Calculated properties

pristine Ru(0001), reaction C6H18NSi2* → CH2* + C5H16NSi2* at a full inhibitor layer of hexamethyldisilazane (bound by SiMe3(NHSiMe3) → Si2C6H18N* + ½ H2; 1.9 per nm²), surface cell area 1.57 nm² by transition-state theory on rev-vdW-DF2//r2SCAN+rVV10 (remark: r2SCAN+rVV10 missed its lab check on layers' densities and losses; the products may lie far above their lowest places; with estimated vibrations) → log10 of the reverse rate constant in s⁻¹ at 250 °C 7.9
β-Si₃N₄(0001) with a mixed termination of Si-H at 6.0 nm⁻² and NH at 6.0 nm⁻², reaction Ru(tmm)(CO)3 → Ru(tmm)(CO)2* + CO (Ru(tmm)(CO)3 = tricarbonyl(trimethylenemethane)ruthenium), 1.50 nm² surface unit cell, gas-phase pressure of 10 Pa by transition-state theory on HSE06-D3(BJ)//r2SCAN+rVV10 (remark: r2SCAN+rVV10 missed its lab check on sticking probabilities; from a constrained structure, not a true saddle; with estimated vibrations) → log10(r_net / s⁻¹) per site at 150 °C, competing reactions neglected -12.9, log10(r_net / s⁻¹) per site at 250 °C, competing reactions neglected -10.8, log10(r_net / s⁻¹) per site at 350 °C, competing reactions neglected -9.3, log10(r_net / s⁻¹) per site at 450 °C, competing reactions neglected -8.2
bare W(110), MoOCl4 adsorbed on a full inhibitor layer of aniline (bound by aniline → C6H6N* + ½ H2; 2.7 per nm²), less one molecule per cell,, 1.48 nm² cell by r2SCAN+rVV10 (remark: not checked against measurements) → E_ads of the molecule (negative = bound) -6.29 eV
clean TiN(100) surface, reaction [C3H4F3S]* + MoO2Cl2 → Cl* + [C3H4F3S]MoO2Cl at a full inhibitor layer of CF3C2H4SH (bound by CF3C2H4SH → C3H4SF3* + ½ H2; 5.6 per nm²), surface cell area 1.78 nm² by rev-vdW-DF2//r2SCAN+rVV10 (remark: not checked against measurements; other bonds change too) → ΔE_rxn (separated reactants → separated products) 0.17 eV
a-HfO₂ (6.7 OH/nm²), reaction [C6H6N]* + Hf(OiPr)4 → OiPr* + [C6H6N]Hf(OiPr)3 (Hf(OiPr)4 = tetraisopropoxohafnium) at a full inhibitor layer of aniline (bound by aniline + OH* → C6H6N* + H2O; 4.2 per nm²), 1.19 nm² surface unit cell, gas-phase pressure of 10 Pa by transition-state theory on ωB97M-V//r2SCAN+rVV10 (remark: not checked against measurements; crowded by its periodic images; from a constrained structure, not a true saddle; one patch of a glass that a learned potential made; the separated products may be too high; with estimated vibrations) → log10(r_net / s⁻¹) per site at 150 °C, competing reactions neglected -6.9, log10(r_net / s⁻¹) per site at 250 °C, competing reactions neglected -6.6, log10(r_net / s⁻¹) per site at 350 °C, competing reactions neglected -6.3
pristine Cu(111), reaction Ru(tmm)(CO)3 → Ru(tmm)(CO)2* + CO* (Ru(tmm)(CO)3 = tricarbonyl(trimethylenemethane)ruthenium) at a full inhibitor layer of imidazole (bound by imidazole → C3H3N2* + ½ H2; 6.1 per nm²), 1.48 nm² surface unit cell, gas-phase pressure of 10 Pa by transition-state theory on r2SCAN+rVV10 (remark: not checked against measurements; a higher saddle may lie on the way; a product has no bond to the surface, and might desorb; a surface atom is drawn up, over an unknown barrier; from a constrained structure, not a true saddle; with estimated vibrations) → log10 of the reverse rate constant in s⁻¹ at 250 °C 4.5
a-SiO₂ (4.1 OH/nm²), reaction O-H* + SiH2I2 → O-SiHI2* + H2 at a full inhibitor layer of (dimethylamino)trimethylsilane (bound by SiMe3(NMe2) + H* → SiC3H9* + C2H7N; 2.8 per nm²), 1.45 nm² surface unit cell, gas-phase pressure of 10 Pa by transition-state theory on ωB97M-V//r2SCAN+rVV10 (remark: not checked against measurements; one patch of a glass that a learned potential made; the slab has a lower form; with estimated vibrations) → log10(r_net / s⁻¹) per site at 250 °C, competing reactions neglected -18.3, log10(r_net / s⁻¹) per site at 400 °C, competing reactions neglected -14.4, log10(r_net / s⁻¹) per site at 550 °C, competing reactions neglected -12.0
amorphous WO3 with 4.1 OH per nm² (a model of tungsten's native oxide), carrying the product of Ru(PhEt)(Et-chd) → Ru(PhEt)* + Et-chd, reaction Ru(PhEt)* + H2 → RuH(PhEt)* + H* (with that H on an atom that held the fragment), 1.46 nm² surface unit cell, gas-phase pressure of 10 Pa by transition-state theory on optB88-vdW//r2SCAN+rVV10 (remark: not checked against measurements; a lower path may exist; its electronic state is in doubt; one patch of a glass that a learned potential made; the precursor's own reaction is doubtful; the product can fall back, so it assumes a further step that takes 1 s) → log10(r_net / s⁻¹) per site at 150 °C, competing reactions neglected -10.4, log10(r_net / s⁻¹) per site at 250 °C, competing reactions neglected -10.5, log10(r_net / s⁻¹) per site at 350 °C, competing reactions neglected -10.6, log10(r_net / s⁻¹) per site at 450 °C, competing reactions neglected -10.6
pristine Pt(111), reaction [C2H3O2]* + Ru(tmm)(CO)3 → [C2H3O2]Ru(tmm)(CO)2* + CO (Ru(tmm)(CO)3 = tricarbonyl(trimethylenemethane)ruthenium) at a full inhibitor layer of acetic acid (bound by AcOH → C2H3O2* + ½ H2; 7.2 per nm²), less one molecule per cell,, surface cell area 1.67 nm² by r2SCAN+rVV10 (remark: not checked against measurements) → reaction energy before product desorption, relative to the separated reactants -1.00 eV, ΔE_rxn (separated reactants → separated products) 1.04 eV